DFT results

dimerized Si(100) (2×1) precovered with one H per dimer atom and loaded with an additional 3.4 HF per nm², recoil ejection of H from the surface, T = 0 K, cell area A = 1.18 nm², outward recoil ⊥ surface, H bound to 1 surface Si, height −1.92 Å relative to the topmost atom | r2SCAN | H–Si internuclear separation for the bond holding it to the surface before the recoil is applied 1.49 Å | q(H) of the kicked atom (Bader partitioning, before recoil) -0.60 e